Ta$_{2}$C (tantalum hemicarbide) (No. 166) by HSEsol => density of states N(E) averaged over approximately E$_{F}$ ± 0.2 eV 0.470 states/eV per atom, mean Fermi speed 4.345 10⁵ m/s
Cd$_{4}$SSe$_{2}$Te (No. 115) by PBEsol (remark: without LO-TO splitting) => highest optical phonon frequency at Γ 250 cm⁻¹
NaLi$_{2}$Nb$_{3}$O$_{6}$ (No. 8) by MACE-MPA-0 (machine-learned potential) => V/N 11 Å3/atom
TiSi$_{3}$C$_{4}$ (No. 160) by r2SCAN => directionally averaged hole effective mass (harmonic mean) 0.700 m0
Hf$_{2}$IrCo$_{3}$ (No. 166) by HISS (remark: doubtful: the cells may be in different spin or electronic states, so their differences needn't come from the stated change) => minimum optical phonon frequency ω$_{min}$ at the Γ point (imaginary modes negative) 96.25 cm⁻¹
CdCuOS (P4/nmm) by WC (remark: doubtful: it includes the strain energy of another functional's geometry) => enthalpy of formation -0.5 eV per atom
CuSnBi (No. 216) by LDA => enthalpy of formation 0.1 eV per atom
ZnIn$_{2}$SnAs$_{4}$ (No. 121) by PET-OMat-S (machine-learned potential) => enthalpy of formation -0.2 eV per atom